Simulation summary

With HSE, we obtain for FeV5O12 (space group P1) a size of the largest magnetic moment inside any iron atomic sphere of 3.42 μB and a size of the largest magnetic moment inside any vanadium atomic sphere of 1.87 μB.